otherwise H-covered Si(001)-2×1, reaction SiHCl3(g) → SiCl3* + H* (dissociative adsorption) at the two atoms of one dimer (bare Ge and bare Ge), 2.36 nm² cell / transition-state theory on r²SCAN+rVV10 (remark: this method missed its lab check on barriers) / log10 of the rate constant of crossing the barrier in s⁻¹ (from the adsorbed state, 800 °C): 9.6 / log10 of the rate constant of crossing the barrier in s⁻¹ (from the adsorbed state, 1000 °C): 10.0